Simulation summary

Task: estimate the DFT (r2SCAN) result for W3MoO8 (P1).
Answer: compression modulus 293 GPa

Q: What does HSEsol give for Ca2CuZn2P3 (P63/mmc)?
A: The computed bandgap is 0.85 eV.

Task: estimate the r2SCAN+U result for Cd2CoWO6 (P21/c).
Answer: highest magnetic moment on any atom 2.62 Bohr magnetons, saturation magnetization 0.00 T and E(lowest non-FM order) − E(FM) -6 meV per magnetic atom

Q: What does r2SCAN+rVV10 give for LiSr₂Mg₂As₃ (#194)?
A: The average volume per atom is 24.3 Å³ per atom.